Calculated properties

DFT-r2SCAN predicts that BeO [P63mc] (wurtzite-type, sheared along [-12-10] on (10-10) with the remaining stresses relaxed to zero) has a distance between the Be-O neighbours that the load stretches most (at 0% shear strain) of 1.645 Å, a distance between the Be-O neighbours that the load stretches most (at 1.4% shear strain) of 1.649 Å, a distance between the Be-O neighbours that the load stretches most (at 3.5% shear strain) of 1.656 Å, a distance between the Be-O neighbours that the load stretches most (at 7% shear strain) of 1.669 Å, a distance between the Be-O neighbours that the load stretches most (at 10.5% shear strain) of 1.682 Å and a distance between the Be-O neighbours that the load stretches most (at 14% shear strain) of 1.696 Å.